Within r2SCAN+rVV10, monoclinic SI2O6 (C2/c) is found to have a calculated E_gap of 2.2 eV. tetragonal VSbO4 (I4_1md) was studied in HSE06 hybrid DFT, where its calculated E_gap equals 1.7 eV. Within r2SCAN+U, orthorhombic VO2 (Pca2_1) is found to have a current spin polarization P (maximized over direction) of 0.0 %, a largest altermagnetic splitting between spin-up and spin-down bands of 0.00 eV, an average AM spin splitting of 0.000 eV and an energy of the lowest non-altermagnetic order relative to the lowest altermagnetic order of -74.0 meV per magnetic atom. tetragonal Eu2MoO6 (I-42m) was studied in r2SCAN meta-GGA, where its ρ equals 6.10 g/cc and its cohesion energy equals 5.73 eV atom⁻¹. Within r2SCAN meta-GGA, LuMgBC2 (I-4m2) is found to have an E_f of -0.2 eV atom⁻¹. Within r2SCAN+rVV10, triclinic Ag3Au5S4 (P-1) is found to have a volume of 21 A^3/atom. Within r2SCAN+U+rVV10, tetragonal CsFeI4 (I4_1/a) is found to have a maximum on-site magnetic moment of 3.85 μB, a net magnetization of 0.00 T and an energy of the lowest non-ferromagnetic order relative to the ferromagnetic state of -5 meV per magnetic atom. Within DFT (PBE), antiperovskite Rb3AuO is found to have a ρ of 4.41 g/cc, a decomposition energy (negative if stable) of 11 meV atom⁻¹ and a cohesion energy of 2.37 eV atom⁻¹.